First-principles data

Mn₄Co₅ (I4/mmm, tetragonal) (under uniaxial strain of +2.4% in the [100] direction) was studied in PBEsol+DMFT, where its largest long-lived d-shell local moment in the paramagnetic state equals 3.442 Bohr magnetons and its largest instantaneous d-shell magnetic moment equals 3.626 Bohr magnetons.
Co3PdNi4 (C2/m) (+1% biaxial strain in the (100) plane) was studied in PBEsol+DMFT, where its largest long-lived d-shell local moment in the paramagnetic state equals 1.350 Bohr magnetons, its largest instantaneous d-shell magnetic moment equals 1.781 Bohr magnetons and its quasi-particle mass in units of the bare band mass equals 2.922.
V₂Si (I4/mcm, tetragonal) was studied in PBEsol+DMFT, where its largest long-lived d-shell local moment in the paramagnetic state equals 0.282 Bohr magnetons, its largest instantaneous d-shell magnetic moment equals 1.907 Bohr magnetons and its quasi-particle mass in units of the bare band mass equals 1.335.
Within PBEsol+DMFT, Cr₄N₃ (I4/mmm, tetragonal) is found to have a largest long-lived d-shell local moment in the paramagnetic state of 3.047 Bohr magnetons and a largest instantaneous d-shell magnetic moment of 3.315 Bohr magnetons.
Within PBEsol+DMFT, YMn₂Al₂ (I4/mmm, tetragonal) (remark: not the ground state) is found to have a largest long-lived d-shell local moment in the paramagnetic state of 2.745 Bohr magnetons and a largest instantaneous d-shell magnetic moment of 3.126 Bohr magnetons.
niobium monoxide (NbO) (Pm3̄m, cubic) (under uniaxial strain of +1.5% in the [111] direction) was studied in PBEsol+DMFT, where its largest long-lived d-shell local moment in the paramagnetic state equals 0.114 Bohr magnetons, its largest instantaneous d-shell magnetic moment equals 1.581 Bohr magnetons and its quasi-particle mass in units of the bare band mass equals 1.136.
Within PBEsol+DMFT, Nb3Co4Al (P4/mmm) is found to have a largest long-lived d-shell local moment in the paramagnetic state of 0.202 Bohr magnetons, a largest instantaneous d-shell magnetic moment of 1.741 Bohr magnetons and a quasi-particle mass in units of the bare band mass of 1.391.
Within PBEsol+DMFT, WRu8 (I4/mmm) is found to have a largest long-lived d-shell local moment in the paramagnetic state of 0.136 Bohr magnetons, a largest instantaneous d-shell magnetic moment of 1.585 Bohr magnetons and a quasi-particle mass in units of the bare band mass of 1.198.
rock-salt vanadium carbide (Fm3̄m, cubic) was studied in PBEsol+DMFT, where its largest long-lived d-shell local moment in the paramagnetic state equals 0.098 Bohr magnetons, its largest instantaneous d-shell magnetic moment equals 1.722 Bohr magnetons and its quasi-particle mass in units of the bare band mass equals 1.177.
Within PBEsol+DMFT, TiNiAl₃ (P3m1, trigonal) (lattice parameters set to TiAgAl₃ values) is found to have a largest long-lived d-shell local moment in the paramagnetic state of 0.346 Bohr magnetons, a largest instantaneous d-shell magnetic moment of 1.705 Bohr magnetons and a quasi-particle mass in units of the bare band mass of 1.263.
Co2B (I4/mcm) was studied in PBEsol+DMFT, where its largest long-lived d-shell local moment in the paramagnetic state equals 0.433 Bohr magnetons, its largest instantaneous d-shell magnetic moment equals 1.483 Bohr magnetons and its quasi-particle mass in units of the bare band mass equals 1.740.
Within PBEsol+DMFT, Sc₄PtNi₂Ga (R3̄m, rhombohedral) is found to have a largest long-lived d-shell local moment in the paramagnetic state of 0.116 Bohr magnetons, a largest instantaneous d-shell magnetic moment of 1.017 Bohr magnetons and a quasi-particle mass in units of the bare band mass of 1.172.
ζ-Ti₄N₃ was studied in PBEsol+DMFT, where its largest long-lived d-shell local moment in the paramagnetic state equals 0.105 Bohr magnetons, its largest instantaneous d-shell magnetic moment equals 1.523 Bohr magnetons and its quasi-particle mass in units of the bare band mass equals 1.175.
Rb₂NbBr₂I₄ (C2/m, monoclinic) (under uniaxial strain of +1.5% in the [100] direction) was studied in PBEsol+DMFT, where its largest long-lived d-shell local moment in the paramagnetic state equals 0.976 Bohr magnetons and its largest instantaneous d-shell magnetic moment equals 1.720 Bohr magnetons.
Within PBEsol+DMFT, VW3Se8 (Pmm2) (-1.5% biaxial strain in the (010) plane) is found to have a largest long-lived d-shell local moment in the paramagnetic state of 0.366 Bohr magnetons, a largest instantaneous d-shell magnetic moment of 1.843 Bohr magnetons and a quasi-particle mass in units of the bare band mass of 1.248.
La2NiCuGe2 (P-6m2) was studied in PBEsol+DMFT, where its largest long-lived d-shell local moment in the paramagnetic state equals 0.072 Bohr magnetons, its largest instantaneous d-shell magnetic moment equals 1.021 Bohr magnetons and its quasi-particle mass in units of the bare band mass equals 1.115.
Ti₄FeAl₂O (P3̄m1, trigonal) was studied in PBEsol+DMFT, where its largest long-lived d-shell local moment in the paramagnetic state equals 0.292 Bohr magnetons, its largest instantaneous d-shell magnetic moment equals 1.732 Bohr magnetons and its quasi-particle mass in units of the bare band mass equals 1.298.
Mn₂B₃ (P6₃/mmc, hexagonal) was studied in PBEsol+DMFT, where its largest long-lived d-shell local moment in the paramagnetic state equals 0.218 Bohr magnetons, its largest instantaneous d-shell magnetic moment equals 1.845 Bohr magnetons and its quasi-particle mass in units of the bare band mass equals 1.318.
WFe₃ (P4/mmm, tetragonal) was studied in PBEsol+DMFT, where its largest long-lived d-shell local moment in the paramagnetic state equals 2.216 Bohr magnetons and its largest instantaneous d-shell magnetic moment equals 2.568 Bohr magnetons.
niobium disulfide (NbS₂) (R3̄m, rhombohedral) (biaxial ε∥ = +2.4%, (0001) plane) was studied in PBEsol+DMFT, where its largest long-lived d-shell local moment in the paramagnetic state equals 0.191 Bohr magnetons, its largest instantaneous d-shell magnetic moment equals 1.677 Bohr magnetons and its quasi-particle mass in units of the bare band mass equals 1.143.
Within PBEsol+DMFT, CoCr₂SnO₆ (R3, rhombohedral) is found to have a largest long-lived d-shell local moment in the paramagnetic state of 2.928 Bohr magnetons and a largest instantaneous d-shell magnetic moment of 3.061 Bohr magnetons.
Within PBEsol+DMFT, Sr₂RhH₅ (I4mm, tetragonal) is found to have a largest long-lived d-shell local moment in the paramagnetic state of 0.042 Bohr magnetons and a largest instantaneous d-shell magnetic moment of 1.015 Bohr magnetons.
Within PBEsol+DMFT, TiAlO3 (Pnma) is found to have a largest long-lived d-shell local moment in the paramagnetic state of 0.970 Bohr magnetons and a largest instantaneous d-shell magnetic moment of 1.319 Bohr magnetons.
Within PBEsol+DMFT, ordered W₀.₅Mo₀.₅Se₂ (Cmm2, orthorhombic) is found to have a largest long-lived d-shell local moment in the paramagnetic state of 0.049 Bohr magnetons and a largest instantaneous d-shell magnetic moment of 1.750 Bohr magnetons.